Crystal	Space group	Case	Functional	Remark	Apparent Hall density at T = 295 K based on the magnitude of the average R_H [×10²² cm⁻³]	Hall mobility μ_H at 295 K per nanometer of mean free path [cm²/(V s)]
La5B2N6	C2/m	r2SCAN structure, axes b < c < a	PBEsol + Boltzmann transport with a constant mean free path	the same calculation in r2SCAN missed its lab check; so anisotropic that a polycrystal's value can lie far from the mean	0.354	2.99
Mg2Cu3Si	#194	r2SCAN structure	HSE06 + Boltzmann transport with a constant mean free path	the same calculation in r2SCAN missed its lab check; so anisotropic that a polycrystal's value can lie far from the mean	4.70	0.883
LuPtIn	#189	r2SCAN structure	r²SCAN + Boltzmann transport with a constant mean free path	this method missed its lab check; so anisotropic that a polycrystal's value can lie far from the mean	1.60	2.62
Nb3Si2	#127	r2SCAN structure	HSE06 + Boltzmann transport with a constant mean free path	the same calculation in r2SCAN missed its lab check	2.84	1.62
BaAl2Si2	#139	r2SCAN structure	r²SCAN + Boltzmann transport with a constant mean free path	this method missed its lab check	0.603	2.65
LuNi2 Laves phase	Fd-3m	r2SCAN structure	LAK + Boltzmann transport with a constant mean free path	the same calculation in r2SCAN missed its lab check	3.48	1.29
LuNiBC	#129	r2SCAN structure	HSE06 + Boltzmann transport with a constant mean free path	the same calculation in r2SCAN missed its lab check	1.21	2.22
Y4Rh9Si5	#166	r2SCAN structure	LAK + Boltzmann transport with a constant mean free path	the same calculation in r2SCAN missed its lab check; so anisotropic that a polycrystal's value can lie far from the mean	1.48	2.04
LuNiGe3	Cmmm	r2SCAN structure, axes c < a < b	LAK + Boltzmann transport with a constant mean free path	the same calculation in r2SCAN missed its lab check; so anisotropic that a polycrystal's value can lie far from the mean	7.36	0.406
NbTe4	P4/mcc	r2SCAN structure	r²SCAN + Boltzmann transport with a constant mean free path	this method missed its lab check; without dispersion, so weakly bound layers or chains may lie too far apart; so anisotropic that a polycrystal's value can lie far from the mean	0.399	3.67
Nb3Au2	I4/mmm	r2SCAN structure	LAK + Boltzmann transport with a constant mean free path	the same calculation in r2SCAN missed its lab check	3.96	1.27
rock-salt NbC	-	r2SCAN structure	r²SCAN + Boltzmann transport with a constant mean free path	this method missed its lab check	6.86	1.27